Calculated properties

Q: What does r2SCAN on r2SCAN+rVV10 geometries give for reacted ZnMe2 (split into CH3Zn (on Ir) and CH3 (on Ir)) on clean Ir(111) surface (adsorbate coverage of 0.98 per nm²) (remark: other products may be lower)?
A: The work function of the adsorbate-covered surface is 5.35 eV.